Relaxed structures from a DFT study of the reaction Si2H6(g) → SiH3* + SiH3* (dissociative adsorption; the two halves go to the two atoms of one dimer) at whichever two nearby dimer atoms give the lowest path (bare Ge and bare Ge) on clean Ge(001)-2×1, strained by −3.0% in its plane

They can include metastable forms and reference structures, such as a clean host or a free molecule. Learned potentials proposed many of the starting structures, and made any amorphous part.

A slab (Ge112H38Si2), relaxed in r2SCAN+rVV10 with the first 64 atoms held:
152
Lattice="15.5209 0 0 0 15.5209 0 0 0 27.5" pbc="T T F"
H 1.94 0.792 6
H 5.82 0.792 6
H 9.701 0.792 6
H 13.581 0.792 6
H 1.94 3.088 6
H 5.82 3.088 6
H 9.701 3.088 6
H 13.581 3.088 6
H 1.94 4.672 6
H 5.82 4.672 6
H 9.701 4.672 6
H 13.581 4.672 6
H 1.94 6.968 6
H 5.82 6.968 6
H 9.701 6.968 6
H 13.581 6.968 6
H 1.94 8.552 6
H 5.82 8.552 6
H 9.701 8.552 6
H 13.581 8.552 6
H 1.94 10.849 6
H 5.82 10.849 6
H 9.701 10.849 6
H 13.581 10.849 6
H 1.94 12.433 6
H 5.82 12.433 6
H 9.701 12.433 6
H 13.581 12.433 6
H 1.94 14.729 6
H 5.82 14.729 6
H 9.701 14.729 6
H 13.581 14.729 6
Ge 1.94 1.94 7.026
Ge 5.82 1.94 7.026
Ge 9.701 1.94 7.026
Ge 13.581 1.94 7.026
Ge 1.94 5.82 7.026
Ge 5.82 5.82 7.026
Ge 9.701 5.82 7.026
Ge 13.581 5.82 7.026
Ge 1.94 9.701 7.026
Ge 5.82 9.701 7.026
Ge 9.701 9.701 7.026
Ge 13.581 9.701 7.026
Ge 1.94 13.581 7.026
Ge 5.82 13.581 7.026
Ge 9.701 13.581 7.026
Ge 13.581 13.581 7.026
Ge 0 1.94 8.47
Ge 3.88 1.94 8.47
Ge 7.76 1.94 8.47
Ge 11.641 1.94 8.47
Ge 0 5.82 8.47
Ge 3.88 5.82 8.47
Ge 7.76 5.82 8.47
Ge 11.641 5.82 8.47
Ge 0 9.701 8.47
Ge 3.88 9.701 8.47
Ge 7.76 9.701 8.47
Ge 11.641 9.701 8.47
Ge 0 13.581 8.47
Ge 3.88 13.581 8.47
Ge 7.76 13.581 8.47
Ge 11.641 13.581 8.47
Ge 3.935 -0.001 9.917
Ge 7.745 0 9.908
Ge 11.698 0 9.915
Ge 15.507 0.002 9.904
Ge 3.892 3.88 9.907
Ge 7.701 3.881 9.916
Ge 11.654 3.88 9.907
Ge 15.464 3.881 9.916
Ge 3.935 7.76 9.916
Ge 7.745 7.761 9.906
Ge 11.699 7.759 9.913
Ge 15.506 7.759 9.903
Ge 3.894 11.641 9.905
Ge 7.704 11.641 9.915
Ge 11.657 11.642 9.904
Ge 15.466 11.641 9.913
Ge 1.956 0 11.275
Ge 9.721 0 11.275
Ge 1.92 3.879 11.279
Ge 9.679 3.88 11.276
Ge 1.955 7.759 11.273
Ge 9.722 7.759 11.271
Ge 1.92 11.641 11.273
Ge 9.684 11.642 11.27
Ge 5.85 -0.001 11.438
Ge 13.614 0.001 11.431
Ge 5.786 3.88 11.437
Ge 13.549 3.881 11.436
Ge 5.851 7.761 11.436
Ge 13.614 7.758 11.432
Ge 5.789 11.643 11.433
Ge 13.551 11.641 11.431
Ge 1.941 1.939 12.703
Ge 9.701 1.94 12.701
Ge 1.941 5.821 12.702
Ge 9.699 5.822 12.699
Ge 1.945 9.697 12.69
Ge 9.71 9.701 12.689
Ge 1.948 13.583 12.694
Ge 9.704 13.579 12.697
Ge 5.818 1.94 12.923
Ge 13.585 1.94 12.918
Ge 5.818 5.821 12.923
Ge 13.582 5.821 12.921
Ge 5.82 9.703 12.917
Ge 13.592 9.698 12.911
Ge 5.819 13.579 12.926
Ge 13.594 13.582 12.914
Ge 3.812 1.801 14.312
Ge 11.576 1.807 14.304
Ge 0.07 2.073 14.309
Ge 7.827 2.08 14.306
Ge 0.068 5.681 14.307
Ge 7.827 5.685 14.306
Ge 3.812 5.96 14.312
Ge 11.571 5.964 14.304
Ge 3.8 9.565 14.281
Ge 11.583 9.556 14.294
Ge 0.075 9.847 14.297
Ge 7.839 9.84 14.283
Ge 0.078 13.429 14.3
Ge 7.833 13.447 14.303
Ge 3.798 13.717 14.292
Ge 11.584 13.729 14.295
Ge 8.742 0.004 15.121
Ge 2.9 3.881 15.128
Ge 10.665 3.885 15.12
Ge 0.976 7.765 15.11
Ge 8.733 7.765 15.121
Ge 10.694 11.643 15.102
Ge 0.979 15.511 15.118
Ge 2.947 11.638 15.213
Ge 8.331 11.635 15.945
Ge 11.111 0.003 15.972
Ge 0.531 3.878 15.976
Ge 8.297 3.882 15.974
Ge 3.341 7.778 15.962
Ge 11.102 7.767 15.974
Ge 0.518 11.636 15.99
Ge 3.346 15.509 15.972
H 6.353 9.115 17.003
H 3.66 11.453 17.014
H 5.604 12.854 17.264
Si 4.846 11.772 17.933
Si 6.015 9.775 18.289
H 7.256 10.079 19.045
H 5.152 8.879 19.097
H 4.205 12.289 19.168

A slab (Ge112H38Si2), relaxed in r2SCAN+rVV10 with the first 64 atoms held:
152
Lattice="15.5209 0 0 0 15.5209 0 0 0 27.5" pbc="T T F"
H 1.94 0.792 6
H 5.82 0.792 6
H 9.701 0.792 6
H 13.581 0.792 6
H 1.94 3.088 6
H 5.82 3.088 6
H 9.701 3.088 6
H 13.581 3.088 6
H 1.94 4.672 6
H 5.82 4.672 6
H 9.701 4.672 6
H 13.581 4.672 6
H 1.94 6.968 6
H 5.82 6.968 6
H 9.701 6.968 6
H 13.581 6.968 6
H 1.94 8.552 6
H 5.82 8.552 6
H 9.701 8.552 6
H 13.581 8.552 6
H 1.94 10.849 6
H 5.82 10.849 6
H 9.701 10.849 6
H 13.581 10.849 6
H 1.94 12.433 6
H 5.82 12.433 6
H 9.701 12.433 6
H 13.581 12.433 6
H 1.94 14.729 6
H 5.82 14.729 6
H 9.701 14.729 6
H 13.581 14.729 6
Ge 1.94 1.94 7.026
Ge 5.82 1.94 7.026
Ge 9.701 1.94 7.026
Ge 13.581 1.94 7.026
Ge 1.94 5.82 7.026
Ge 5.82 5.82 7.026
Ge 9.701 5.82 7.026
Ge 13.581 5.82 7.026
Ge 1.94 9.701 7.026
Ge 5.82 9.701 7.026
Ge 9.701 9.701 7.026
Ge 13.581 9.701 7.026
Ge 1.94 13.581 7.026
Ge 5.82 13.581 7.026
Ge 9.701 13.581 7.026
Ge 13.581 13.581 7.026
Ge 0 1.94 8.47
Ge 3.88 1.94 8.47
Ge 7.76 1.94 8.47
Ge 11.641 1.94 8.47
Ge 0 5.82 8.47
Ge 3.88 5.82 8.47
Ge 7.76 5.82 8.47
Ge 11.641 5.82 8.47
Ge 0 9.701 8.47
Ge 3.88 9.701 8.47
Ge 7.76 9.701 8.47
Ge 11.641 9.701 8.47
Ge 0 13.581 8.47
Ge 3.88 13.581 8.47
Ge 7.76 13.581 8.47
Ge 11.641 13.581 8.47
Ge 3.942 -0.001 9.916
Ge 7.748 0 9.907
Ge 11.696 -0.001 9.917
Ge 15.509 0.001 9.906
Ge 3.893 3.88 9.907
Ge 7.703 3.881 9.916
Ge 11.652 3.88 9.908
Ge 15.461 3.881 9.916
Ge 3.939 7.76 9.915
Ge 7.74 7.758 9.902
Ge 11.694 7.76 9.915
Ge 15.508 7.76 9.905
Ge 3.899 11.642 9.903
Ge 7.704 11.642 9.913
Ge 11.654 11.641 9.905
Ge 15.465 11.642 9.913
Ge 1.964 0.005 11.274
Ge 1.917 3.884 11.276
Ge 9.679 3.877 11.279
Ge 1.962 7.765 11.271
Ge 9.711 7.753 11.268
Ge 1.925 11.648 11.267
Ge 9.679 11.639 11.271
Ge 9.72 15.514 11.28
Ge 13.614 0.002 11.433
Ge 5.787 3.879 11.435
Ge 13.547 3.881 11.437
Ge 5.853 7.763 11.438
Ge 13.612 7.759 11.429
Ge 5.791 11.642 11.434
Ge 13.55 11.642 11.431
Ge 5.857 15.517 11.44
Ge 1.942 1.944 12.7
Ge 9.702 1.936 12.704
Ge 1.939 5.827 12.699
Ge 9.702 5.82 12.703
Ge 1.95 9.71 12.688
Ge 9.694 9.69 12.68
Ge 1.947 13.584 12.696
Ge 9.711 13.574 12.703
Ge 5.825 1.939 12.92
Ge 13.581 1.941 12.921
Ge 5.82 5.82 12.92
Ge 13.58 5.823 12.922
Ge 5.83 9.706 12.921
Ge 13.584 9.699 12.908
Ge 5.836 13.576 12.928
Ge 13.584 13.583 12.917
Ge 3.817 1.804 14.304
Ge 11.575 1.804 14.309
Ge 0.068 2.077 14.304
Ge 7.83 2.073 14.311
Ge 0.066 5.684 14.306
Ge 7.827 5.678 14.306
Ge 3.811 5.962 14.304
Ge 11.576 5.961 14.313
Ge 3.816 9.567 14.302
Ge 11.556 9.562 14.25
Ge 0.076 9.839 14.279
Ge 7.839 9.857 14.305
Ge 0.071 13.445 14.297
Ge 7.846 13.424 14.315
Ge 3.817 13.72 14.303
Ge 11.574 13.725 14.291
Ge 0.982 0 15.121
Ge 2.905 3.882 15.12
Ge 10.662 3.882 15.129
Ge 0.976 7.764 15.12
Ge 8.723 7.765 15.11
Ge 2.904 11.643 15.128
Ge 8.746 15.513 15.12
Ge 10.743 11.635 15.206
Ge 11.092 7.788 15.945
Ge 3.35 0.001 15.973
Ge 0.538 3.88 15.972
Ge 8.292 3.879 15.978
Ge 3.347 7.766 15.974
Ge 0.523 11.634 15.955
Ge 8.317 11.634 16.008
Ge 11.113 15.515 15.97
H 14.115 8.846 16.849
H 11.945 11.52 16.796
Si 13.729 9.255 18.225
Si 12.065 10.913 18.198
H 10.72 10.391 18.535
H 14.926 9.775 18.933
H 13.194 8.08 18.956
H 12.381 12.076 19.065

A slab (Ge112H38Si2), relaxed in r2SCAN+rVV10 with the first 64 atoms held:
152
Lattice="15.5209 0 0 0 15.5209 0 0 0 27.5" pbc="T T F"
H 1.94 0.792 6
H 5.82 0.792 6
H 9.701 0.792 6
H 13.581 0.792 6
H 1.94 3.088 6
H 5.82 3.088 6
H 9.701 3.088 6
H 13.581 3.088 6
H 1.94 4.672 6
H 5.82 4.672 6
H 9.701 4.672 6
H 13.581 4.672 6
H 1.94 6.968 6
H 5.82 6.968 6
H 9.701 6.968 6
H 13.581 6.968 6
H 1.94 8.552 6
H 5.82 8.552 6
H 9.701 8.552 6
H 13.581 8.552 6
H 1.94 10.849 6
H 5.82 10.849 6
H 9.701 10.849 6
H 13.581 10.849 6
H 1.94 12.433 6
H 5.82 12.433 6
H 9.701 12.433 6
H 13.581 12.433 6
H 1.94 14.729 6
H 5.82 14.729 6
H 9.701 14.729 6
H 13.581 14.729 6
Ge 1.94 1.94 7.026
Ge 5.82 1.94 7.026
Ge 9.701 1.94 7.026
Ge 13.581 1.94 7.026
Ge 1.94 5.82 7.026
Ge 5.82 5.82 7.026
Ge 9.701 5.82 7.026
Ge 13.581 5.82 7.026
Ge 1.94 9.701 7.026
Ge 5.82 9.701 7.026
Ge 9.701 9.701 7.026
Ge 13.581 9.701 7.026
Ge 1.94 13.581 7.026
Ge 5.82 13.581 7.026
Ge 9.701 13.581 7.026
Ge 13.581 13.581 7.026
Ge 0 1.94 8.47
Ge 3.88 1.94 8.47
Ge 7.76 1.94 8.47
Ge 11.641 1.94 8.47
Ge 0 5.82 8.47
Ge 3.88 5.82 8.47
Ge 7.76 5.82 8.47
Ge 11.641 5.82 8.47
Ge 0 9.701 8.47
Ge 3.88 9.701 8.47
Ge 7.76 9.701 8.47
Ge 11.641 9.701 8.47
Ge 0 13.581 8.47
Ge 3.88 13.581 8.47
Ge 7.76 13.581 8.47
Ge 11.641 13.581 8.47
Ge 3.936 0 9.916
Ge 7.747 0.001 9.906
Ge 11.698 0 9.915
Ge 15.505 0.002 9.904
Ge 3.895 3.88 9.907
Ge 7.704 3.88 9.915
Ge 11.656 3.88 9.906
Ge 15.467 3.88 9.915
Ge 3.933 7.761 9.918
Ge 7.744 7.761 9.906
Ge 11.697 7.761 9.916
Ge 15.503 7.759 9.904
Ge 3.894 11.64 9.907
Ge 7.703 11.641 9.915
Ge 11.655 11.64 9.906
Ge 15.465 11.641 9.913
Ge 1.955 0.002 11.272
Ge 9.721 0 11.274
Ge 1.922 3.879 11.277
Ge 9.681 3.879 11.273
Ge 1.951 7.761 11.274
Ge 9.719 7.762 11.274
Ge 1.92 11.634 11.273
Ge 9.681 11.638 11.274
Ge 5.852 0 11.434
Ge 13.613 0 11.434
Ge 5.79 3.879 11.435
Ge 13.552 3.881 11.434
Ge 5.85 7.762 11.436
Ge 13.613 7.763 11.436
Ge 5.79 11.639 11.435
Ge 13.551 11.641 11.432
Ge 1.944 1.939 12.702
Ge 9.703 1.939 12.699
Ge 1.939 5.821 12.697
Ge 9.703 5.82 12.695
Ge 1.94 9.694 12.698
Ge 9.7 9.7 12.703
Ge 1.943 13.582 12.684
Ge 9.705 13.579 12.695
Ge 5.821 1.939 12.922
Ge 13.586 1.941 12.919
Ge 5.825 5.82 12.919
Ge 13.585 5.821 12.919
Ge 5.82 9.701 12.924
Ge 13.591 9.705 12.921
Ge 5.824 13.581 12.919
Ge 13.589 13.58 12.918
Ge 3.815 1.799 14.312
Ge 11.576 1.808 14.303
Ge 0.072 2.076 14.309
Ge 7.831 2.08 14.305
Ge 0.072 5.684 14.306
Ge 7.835 5.688 14.303
Ge 3.814 5.953 14.296
Ge 11.575 5.96 14.3
Ge 3.795 9.561 14.284
Ge 11.578 9.569 14.302
Ge 7.828 9.84 14.312
Ge 0.076 9.853 14.313
Ge 0.08 13.436 14.296
Ge 7.836 13.448 14.301
Ge 3.798 13.725 14.271
Ge 11.578 13.722 14.301
Ge 8.747 0.004 15.121
Ge 2.904 3.879 15.124
Ge 10.664 3.884 15.12
Ge 0.973 7.764 15.12
Ge 8.748 7.764 15.126
Ge 10.669 11.646 15.123
Ge 0.982 15.516 15.112
Ge 2.958 11.647 15.204
Ge 11.114 0.004 15.971
Ge 0.536 3.881 15.975
Ge 8.298 3.884 15.973
Ge 3.347 7.755 15.955
Ge 11.121 7.764 15.97
Ge 8.301 11.648 15.973
Ge 0.532 11.655 15.995
Ge 3.346 15.503 15.966
H 3.908 11.846 16.897
H 5.464 10.062 17.347
Si 4.489 10.959 18.009
H 1.663 9.484 18.146
H 5.194 11.935 18.877
Si 2.717 9.89 19.104
H 3.249 8.704 19.82
H 2.148 10.85 20.084

A slab (Ge112H38Si2), relaxed in r2SCAN+rVV10 with the first 64 atoms held:
152
Lattice="15.5209 0 0 0 15.5209 0 0 0 27.5" pbc="T T F"
H 1.94 0.792 6
H 5.82 0.792 6
H 9.701 0.792 6
H 13.581 0.792 6
H 1.94 3.088 6
H 5.82 3.088 6
H 9.701 3.088 6
H 13.581 3.088 6
H 1.94 4.672 6
H 5.82 4.672 6
H 9.701 4.672 6
H 13.581 4.672 6
H 1.94 6.968 6
H 5.82 6.968 6
H 9.701 6.968 6
H 13.581 6.968 6
H 1.94 8.552 6
H 5.82 8.552 6
H 9.701 8.552 6
H 13.581 8.552 6
H 1.94 10.849 6
H 5.82 10.849 6
H 9.701 10.849 6
H 13.581 10.849 6
H 1.94 12.433 6
H 5.82 12.433 6
H 9.701 12.433 6
H 13.581 12.433 6
H 1.94 14.729 6
H 5.82 14.729 6
H 9.701 14.729 6
H 13.581 14.729 6
Ge 1.94 1.94 7.026
Ge 5.82 1.94 7.026
Ge 9.701 1.94 7.026
Ge 13.581 1.94 7.026
Ge 1.94 5.82 7.026
Ge 5.82 5.82 7.026
Ge 9.701 5.82 7.026
Ge 13.581 5.82 7.026
Ge 1.94 9.701 7.026
Ge 5.82 9.701 7.026
Ge 9.701 9.701 7.026
Ge 13.581 9.701 7.026
Ge 1.94 13.581 7.026
Ge 5.82 13.581 7.026
Ge 9.701 13.581 7.026
Ge 13.581 13.581 7.026
Ge 0 1.94 8.47
Ge 3.88 1.94 8.47
Ge 7.76 1.94 8.47
Ge 11.641 1.94 8.47
Ge 0 5.82 8.47
Ge 3.88 5.82 8.47
Ge 7.76 5.82 8.47
Ge 11.641 5.82 8.47
Ge 0 9.701 8.47
Ge 3.88 9.701 8.47
Ge 7.76 9.701 8.47
Ge 11.641 9.701 8.47
Ge 0 13.581 8.47
Ge 3.88 13.581 8.47
Ge 7.76 13.581 8.47
Ge 11.641 13.581 8.47
Ge 3.935 0 9.917
Ge 7.748 0.002 9.9
Ge 15.503 -0.001 9.912
Ge 3.898 3.881 9.912
Ge 7.709 3.882 9.918
Ge 11.653 3.879 9.9
Ge 15.466 3.88 9.917
Ge 3.936 7.762 9.921
Ge 7.741 7.76 9.9
Ge 11.687 7.76 9.914
Ge 15.502 7.763 9.914
Ge 3.899 11.638 9.913
Ge 7.714 11.642 9.914
Ge 11.661 11.641 9.9
Ge 15.465 11.64 9.921
Ge 11.692 15.519 9.918
Ge 1.959 -0.001 11.277
Ge 1.921 3.881 11.276
Ge 9.689 3.899 11.274
Ge 1.959 7.766 11.28
Ge 9.706 7.772 11.265
Ge 1.921 11.636 11.28
Ge 9.695 11.629 11.264
Ge 9.712 15.503 11.274
Ge 5.797 3.894 11.443
Ge 13.543 3.883 11.428
Ge 5.855 7.76 11.438
Ge 13.599 7.773 11.436
Ge 5.802 11.629 11.436
Ge 13.546 11.641 11.438
Ge 5.858 15.518 11.428
Ge 13.604 15.507 11.443
Ge 1.94 1.94 12.702
Ge 9.7 1.94 12.667
Ge 1.929 5.821 12.699
Ge 9.661 5.836 12.681
Ge 1.94 9.701 12.721
Ge 9.701 9.701 12.672
Ge 1.95 13.58 12.7
Ge 9.74 13.565 12.681
Ge 5.82 1.941 12.928
Ge 13.581 1.939 12.927
Ge 13.552 5.822 12.927
Ge 5.849 13.579 12.927
Ge 5.835 5.831 12.963
Ge 5.862 9.697 12.958
Ge 13.539 9.705 12.959
Ge 13.566 13.57 12.963
Ge 3.811 1.801 14.311
Ge 11.555 1.801 14.284
Ge 0.069 2.078 14.311
Ge 7.846 2.079 14.285
Ge 0.05 5.685 14.296
Ge 7.869 5.792 14.313
Ge 3.799 5.962 14.309
Ge 11.527 6.031 14.273
Ge 3.832 9.547 14.313
Ge 11.496 9.637 14.285
Ge 7.906 9.766 14.284
Ge 0.049 9.854 14.313
Ge 0.08 13.438 14.31
Ge 7.874 13.371 14.273
Ge 11.531 13.609 14.312
Ge 3.83 13.715 14.296
Ge 2.891 3.882 15.127
Ge 10.581 3.911 15.109
Ge 0.953 7.767 15.116
Ge 2.928 11.633 15.115
Ge 0.988 15.518 15.128
Ge 8.819 15.49 15.11
Ge 8.571 7.782 15.633
Ge 10.828 11.621 15.633
Ge 0.522 3.887 15.98
Ge 8.262 3.909 15.991
Ge 3.312 7.758 15.986
Ge 11.077 7.8 16.023
Ge 0.569 11.642 15.987
Ge 8.322 11.601 16.023
Ge 3.357 15.513 15.979
Ge 11.14 15.493 15.99
H 6.005 8.345 17.499
H 13.407 11.131 17.504
Si 7.408 7.897 17.709
Si 11.986 11.519 17.712
H 7.393 6.569 18.376
H 11.944 12.837 18.396
H 8.095 8.872 18.596
H 11.334 10.505 18.582

A slab (Ge112H38Si2), relaxed in r2SCAN+rVV10 with the first 64 atoms held:
152
Lattice="15.5209 0 0 0 15.5209 0 0 0 27.5" pbc="T T F"
H 1.94 0.792 6
H 5.82 0.792 6
H 9.701 0.792 6
H 13.581 0.792 6
H 1.94 3.088 6
H 5.82 3.088 6
H 9.701 3.088 6
H 13.581 3.088 6
H 1.94 4.672 6
H 5.82 4.672 6
H 9.701 4.672 6
H 13.581 4.672 6
H 1.94 6.968 6
H 5.82 6.968 6
H 9.701 6.968 6
H 13.581 6.968 6
H 1.94 8.552 6
H 5.82 8.552 6
H 9.701 8.552 6
H 13.581 8.552 6
H 1.94 10.849 6
H 5.82 10.849 6
H 9.701 10.849 6
H 13.581 10.849 6
H 1.94 12.433 6
H 5.82 12.433 6
H 9.701 12.433 6
H 13.581 12.433 6
H 1.94 14.729 6
H 5.82 14.729 6
H 9.701 14.729 6
H 13.581 14.729 6
Ge 1.94 1.94 7.026
Ge 5.82 1.94 7.026
Ge 9.701 1.94 7.026
Ge 13.581 1.94 7.026
Ge 1.94 5.82 7.026
Ge 5.82 5.82 7.026
Ge 9.701 5.82 7.026
Ge 13.581 5.82 7.026
Ge 1.94 9.701 7.026
Ge 5.82 9.701 7.026
Ge 9.701 9.701 7.026
Ge 13.581 9.701 7.026
Ge 1.94 13.581 7.026
Ge 5.82 13.581 7.026
Ge 9.701 13.581 7.026
Ge 13.581 13.581 7.026
Ge 0 1.94 8.47
Ge 3.88 1.94 8.47
Ge 7.76 1.94 8.47
Ge 11.641 1.94 8.47
Ge 0 5.82 8.47
Ge 3.88 5.82 8.47
Ge 7.76 5.82 8.47
Ge 11.641 5.82 8.47
Ge 0 9.701 8.47
Ge 3.88 9.701 8.47
Ge 7.76 9.701 8.47
Ge 11.641 9.701 8.47
Ge 0 13.581 8.47
Ge 3.88 13.581 8.47
Ge 7.76 13.581 8.47
Ge 11.641 13.581 8.47
Ge 3.935 -0.001 9.918
Ge 7.744 0.002 9.898
Ge 11.69 -0.002 9.918
Ge 15.503 -0.001 9.912
Ge 3.897 3.881 9.912
Ge 7.71 3.882 9.918
Ge 11.652 3.878 9.901
Ge 15.464 3.88 9.918
Ge 3.939 7.762 9.921
Ge 7.744 7.761 9.903
Ge 11.687 7.76 9.914
Ge 15.504 7.763 9.913
Ge 3.899 11.638 9.913
Ge 7.714 11.641 9.912
Ge 11.662 11.642 9.899
Ge 15.466 11.64 9.92
Ge 1.92 3.88 11.277
Ge 9.689 3.899 11.277
Ge 1.961 7.765 11.279
Ge 9.709 7.774 11.27
Ge 1.922 11.635 11.28
Ge 9.696 11.626 11.259
Ge 1.959 15.519 11.277
Ge 9.707 15.507 11.271
Ge 5.797 3.893 11.442
Ge 13.541 3.882 11.431
Ge 5.858 7.762 11.441
Ge 13.6 7.771 11.435
Ge 5.802 11.627 11.435
Ge 13.548 11.642 11.437
Ge 5.857 15.515 11.431
Ge 13.603 15.51 11.442
Ge 1.941 1.939 12.702
Ge 9.7 1.94 12.67
Ge 1.928 5.821 12.698
Ge 9.659 5.836 12.685
Ge 1.946 9.7 12.719
Ge 9.71 9.705 12.678
Ge 1.947 13.579 12.701
Ge 9.727 13.566 12.667
Ge 5.819 1.941 12.926
Ge 13.579 1.937 12.932
Ge 13.549 5.823 12.928
Ge 5.847 13.572 12.931
Ge 5.834 5.83 12.962
Ge 5.868 9.7 12.962
Ge 13.544 9.704 12.955
Ge 13.565 13.573 12.96
Ge 3.813 1.798 14.312
Ge 11.552 1.799 14.292
Ge 0.069 2.076 14.312
Ge 7.843 2.079 14.285
Ge 0.049 5.685 14.296
Ge 7.866 5.794 14.316
Ge 3.798 5.959 14.307
Ge 11.525 6.034 14.276
Ge 3.835 9.545 14.316
Ge 11.508 9.65 14.292
Ge 7.914 9.782 14.287
Ge 0.053 9.851 14.307
Ge 0.077 13.438 14.312
Ge 7.875 13.365 14.273
Ge 11.519 13.617 14.288
Ge 3.825 13.708 14.297
Ge 2.891 3.879 15.127
Ge 10.583 3.913 15.111
Ge 0.955 7.765 15.116
Ge 2.92 11.627 15.122
Ge 0.993 15.516 15.129
Ge 8.812 15.489 15.108
Ge 8.567 7.785 15.63
Ge 10.854 11.638 15.638
Ge 0.522 3.886 15.979
Ge 8.263 3.908 15.992
Ge 3.315 7.754 15.986
Ge 11.072 7.807 16.021
Ge 0.557 11.637 15.987
Ge 8.345 11.604 16.041
Ge 3.362 15.509 15.981
Ge 11.128 15.481 15.989
H 6.019 8.414 17.501
H 13.196 12.779 17.513
Si 12.162 11.717 17.638
Si 7.4 7.905 17.706
H 12.84 10.413 17.854
H 7.328 6.563 18.341
H 8.123 8.828 18.618
H 11.311 12.019 18.818

A slab (Ge112H38Si2), relaxed in r2SCAN+rVV10 with the first 64 atoms held:
152
Lattice="15.5209 0 0 0 15.5209 0 0 0 27.5" pbc="T T F"
H 1.94 0.792 6
H 5.82 0.792 6
H 9.701 0.792 6
H 13.581 0.792 6
H 1.94 3.088 6
H 5.82 3.088 6
H 9.701 3.088 6
H 13.581 3.088 6
H 1.94 4.672 6
H 5.82 4.672 6
H 9.701 4.672 6
H 13.581 4.672 6
H 1.94 6.968 6
H 5.82 6.968 6
H 9.701 6.968 6
H 13.581 6.968 6
H 1.94 8.552 6
H 5.82 8.552 6
H 9.701 8.552 6
H 13.581 8.552 6
H 1.94 10.849 6
H 5.82 10.849 6
H 9.701 10.849 6
H 13.581 10.849 6
H 1.94 12.433 6
H 5.82 12.433 6
H 9.701 12.433 6
H 13.581 12.433 6
H 1.94 14.729 6
H 5.82 14.729 6
H 9.701 14.729 6
H 13.581 14.729 6
Ge 1.94 1.94 7.026
Ge 5.82 1.94 7.026
Ge 9.701 1.94 7.026
Ge 13.581 1.94 7.026
Ge 1.94 5.82 7.026
Ge 5.82 5.82 7.026
Ge 9.701 5.82 7.026
Ge 13.581 5.82 7.026
Ge 1.94 9.701 7.026
Ge 5.82 9.701 7.026
Ge 9.701 9.701 7.026
Ge 13.581 9.701 7.026
Ge 1.94 13.581 7.026
Ge 5.82 13.581 7.026
Ge 9.701 13.581 7.026
Ge 13.581 13.581 7.026
Ge 0 1.94 8.47
Ge 3.88 1.94 8.47
Ge 7.76 1.94 8.47
Ge 11.641 1.94 8.47
Ge 0 5.82 8.47
Ge 3.88 5.82 8.47
Ge 7.76 5.82 8.47
Ge 11.641 5.82 8.47
Ge 0 9.701 8.47
Ge 3.88 9.701 8.47
Ge 7.76 9.701 8.47
Ge 11.641 9.701 8.47
Ge 0 13.581 8.47
Ge 3.88 13.581 8.47
Ge 7.76 13.581 8.47
Ge 11.641 13.581 8.47
Ge 3.937 0 9.915
Ge 7.748 0 9.91
Ge 11.696 -0.001 9.917
Ge 15.503 0 9.909
Ge 3.898 3.881 9.909
Ge 7.702 3.879 9.915
Ge 11.653 3.878 9.903
Ge 15.468 3.879 9.912
Ge 3.94 7.76 9.917
Ge 7.736 7.761 9.905
Ge 11.687 7.76 9.909
Ge 15.511 7.761 9.907
Ge 3.899 11.64 9.908
Ge 7.702 11.643 9.914
Ge 11.656 11.643 9.901
Ge 15.469 11.642 9.912
Ge 1.959 0.002 11.274
Ge 9.722 0 11.283
Ge 1.921 3.88 11.274
Ge 9.682 3.881 11.27
Ge 1.962 7.762 11.279
Ge 9.713 7.759 11.266
Ge 1.923 11.64 11.275
Ge 9.684 11.641 11.264
Ge 5.851 0 11.437
Ge 13.607 -0.001 11.44
Ge 5.791 3.889 11.443
Ge 13.551 3.872 11.424
Ge 5.848 7.76 11.446
Ge 13.603 7.761 11.42
Ge 5.791 11.633 11.442
Ge 13.552 11.649 11.424
Ge 1.937 1.941 12.7
Ge 9.694 1.946 12.704
Ge 1.936 5.819 12.702
Ge 9.653 5.817 12.675
Ge 1.939 9.703 12.705
Ge 9.656 9.706 12.667
Ge 1.937 13.581 12.697
Ge 9.694 13.573 12.7
Ge 5.815 1.942 12.919
Ge 13.576 1.943 12.923
Ge 5.832 5.821 12.941
Ge 13.595 5.818 12.896
Ge 5.832 9.7 12.937
Ge 13.595 9.704 12.895
Ge 5.815 13.579 12.921
Ge 13.576 13.578 12.926
Ge 11.555 5.851 14.225
Ge 11.553 9.67 14.22
Ge 3.809 1.803 14.307
Ge 11.568 1.796 14.313
Ge 0.065 2.075 14.305
Ge 7.82 2.077 14.309
Ge 0.062 5.675 14.307
Ge 7.858 5.729 14.307
Ge 3.81 5.96 14.308
Ge 3.814 9.561 14.311
Ge 0.062 9.838 14.307
Ge 7.862 9.792 14.295
Ge 0.066 13.439 14.304
Ge 7.822 13.443 14.307
Ge 3.806 13.719 14.305
Ge 11.565 13.724 14.311
Ge 8.734 0 15.125
Ge 2.897 3.883 15.124
Ge 0.964 7.757 15.123
Ge 2.899 11.638 15.125
Ge 0.976 15.518 15.123
Ge 10.605 3.84 15.153
Ge 10.603 11.68 15.152
Ge 8.381 7.765 15.541
Ge 10.874 7.762 15.562
Ge 3.342 0 15.976
Ge 11.103 0 15.978
Ge 0.526 3.875 15.978
Ge 8.238 3.898 15.971
Ge 3.329 7.76 15.978
Ge 0.528 11.64 15.978
Ge 8.234 11.618 15.966
H 13.512 7.763 17.304
Si 12.057 7.8 17.617
Si 7.639 7.829 17.799
H 6.188 8.146 17.843
H 11.755 9.047 18.365
H 7.874 6.516 18.452
H 11.712 6.621 18.453
H 8.391 8.875 18.539
